According to PET-OMAD-S (machine-learned potential), Cd4S3Te in P3m1, #156 has a frequency of the lowest Γ-point optical mode (negative values denote imaginary frequencies) of 27.33 cm⁻¹, a mean phonon thermal conductivity κph at a temperature of 300 K of 3.533 W/(m K), a basal-plane (⊥ c) lattice thermal conductivity at room temperature of 3.980 W/(m K), a lattice thermal conductivity in the c direction at room temperature of 2.640 W/(m K) and an isotropic average of the lattice thermal conductivity tensor at room temperature in the absence of isotopic disorder of 3.608 W/(m K).
At the PBEsol level, Ga6N2P3As in P3m1, #156 (+1% (0001) biaxial strain) shows a frequency of the lowest Γ-point optical mode (negative values denote imaginary frequencies) of 43.12 cm⁻¹.
According to PBEsol, LaIrPoO6 in P312, #149 has a frequency of the lowest Γ-point optical mode (negative values denote imaginary frequencies) of 69.90 cm⁻¹.
At the HSE06 level, the Ti-Ta compound TiTa4 in R-3m, #166 (-2.4% (0001) biaxial strain) shows a frequency of the lowest Γ-point optical mode (negative values denote imaginary frequencies) of 83.04 cm⁻¹.
At the PBEsol level, Cd5Se3Te2 in R3m (-1.5% uniaxial strain along [0001]) shows a frequency of the lowest Γ-point optical mode (negative values denote imaginary frequencies) of 20.46 cm⁻¹.
According to SevenNet-l3i5 (machine-learned potential), EuNiGe3 in I4mm has a frequency of the lowest Γ-point optical mode (negative values denote imaginary frequencies) of 75.87 cm⁻¹.
According to PET-MAD-S 1.6 (machine-learned potential), KLiCdS2 in P3m1 has a frequency of the lowest Γ-point optical mode (negative values denote imaginary frequencies) of 80.91 cm⁻¹, a mean phonon thermal conductivity κph at a temperature of 300 K of 2.139 W/(m K), a basal-plane (⊥ c) lattice thermal conductivity at room temperature of 2.462 W/(m K), a lattice thermal conductivity in the c direction at room temperature of 1.495 W/(m K) and an isotropic average of the lattice thermal conductivity tensor at room temperature in the absence of isotopic disorder of 2.154 W/(m K).
According to r2SCAN, hexagonal La2O3 in P-3m1, #164 (under uniaxial strain of -1% in the [1-100] direction) has a frequency of the lowest Γ-point optical mode (negative values denote imaginary frequencies) of 102.5 cm⁻¹, a mean phonon thermal conductivity κph at a temperature of 300 K of 4.050 W/(m K), a basal-plane (⊥ c) lattice thermal conductivity at room temperature of 4.154 W/(m K), a lattice thermal conductivity in the c direction at room temperature of 3.842 W/(m K) and an isotropic average of the lattice thermal conductivity tensor at room temperature in the absence of isotopic disorder of 4.051 W/(m K).
At the r2SCAN level, Si3Ge2Sn in I-4m2, #119 (under uniaxial strain of -3.6% in the [001] direction) shows a frequency of the lowest Γ-point optical mode (negative values denote imaginary frequencies) of 66.42 cm⁻¹, a mean phonon thermal conductivity κph at a temperature of 300 K of 30.06 W/(m K), a basal-plane (⊥ c) lattice thermal conductivity at room temperature of 35.74 W/(m K) and an isotropic average of the lattice thermal conductivity tensor at room temperature in the absence of isotopic disorder of 33.40 W/(m K).
At the rev-vdW-DF2 level, CS2 in Pa-3, #205 (remark: doubtful: the result may have an error that comes from the set-up or the analysis) shows a frequency of the lowest Γ-point optical mode (negative values denote imaginary frequencies) of -101.0 cm⁻¹.
According to EAM (force field), the Zr-Ni-Pd compound Zr4NiPd in I422, #97 has a frequency of the lowest Γ-point optical mode (negative values denote imaginary frequencies) of 75.66 cm⁻¹.
At the PET-OMat-S (machine-learned potential) level, Te in P3_121, #152 (under uniaxial strain of -1% in the [0001] direction) shows a frequency of the lowest Γ-point optical mode (negative values denote imaginary frequencies) of 75.82 cm⁻¹.
According to MACE-MPA-0 (machine-learned potential), the Mg-Au compound Mg5Au in P4/mmm, #123 has a frequency of the lowest Γ-point optical mode (negative values denote imaginary frequencies) of 70.67 cm⁻¹.
At the r2SCAN level, calcium tantalum niobium oxide (CaTaNbO6) in Cm, #8 shows a frequency of the lowest Γ-point optical mode (negative values denote imaginary frequencies) of 131.1 cm⁻¹, a mean high-frequency relative permittivity of 3.838 and a zero-frequency electronic refractive index (directional average) of 1.959.
At the PET-OMAD-S (machine-learned potential) level, InGa3Al2N6 in Cm shows a frequency of the lowest Γ-point optical mode (negative values denote imaginary frequencies) of 92.15 cm⁻¹.
According to HISS, TiC in P-6m2 has a frequency of the lowest Γ-point optical mode (negative values denote imaginary frequencies) of -259.2 cm⁻¹.
According to LDA, AlTlBi2 in I-42d has a frequency of the lowest Γ-point optical mode (negative values denote imaginary frequencies) of 18.58 cm⁻¹.
According to r2SCAN, CuAlSi2O6 in R32, #155 has a frequency of the lowest Γ-point optical mode (negative values denote imaginary frequencies) of -323.3 cm⁻¹.
According to PBEsol, CdHgZn2Se4 in Amm2 has a frequency of the lowest Γ-point optical mode (negative values denote imaginary frequencies) of 24.66 cm⁻¹, a mean phonon thermal conductivity κph at a temperature of 300 K of 2.817 W/(m K) and an isotropic average of the lattice thermal conductivity tensor at room temperature in the absence of isotopic disorder of 2.852 W/(m K).
According to PBEsol, InGa3N3As in Cm, #8 ((010)-plane biaxial strain: +3%, cell clamped out of plane) has a frequency of the lowest Γ-point optical mode (negative values denote imaginary frequencies) of 74.99 cm⁻¹.
According to r2SCAN, K2NbAsO6 in Fm-3m, #225 has a frequency of the lowest Γ-point optical mode (negative values denote imaginary frequencies) of 201.5 cm⁻¹, a mean phonon thermal conductivity κph at a temperature of 300 K of 11.32 W/(m K) and an isotropic average of the lattice thermal conductivity tensor at room temperature in the absence of isotopic disorder of 11.40 W/(m K).
According to PBEsol, sodium gallium hydride (NaGaH4) in F-43m, #216 has a frequency of the lowest Γ-point optical mode (negative values denote imaginary frequencies) of -360.9 cm⁻¹, a mean high-frequency relative permittivity of 3.463, a zero-frequency electronic refractive index (directional average) of 1.861 and a signed birefringence (nε − nω) of 0.000.
According to GFN1-xTB (tight binding), Ga5PAs4 in I-4m2 (-1.6% biaxial strain in the (001) plane) has a frequency of the lowest Γ-point optical mode (negative values denote imaginary frequencies) of 50.26 cm⁻¹.
At the r2SCAN level, CaSn2S3 in I4/mmm shows a frequency of the lowest Γ-point optical mode (negative values denote imaginary frequencies) of -79.58 cm⁻¹.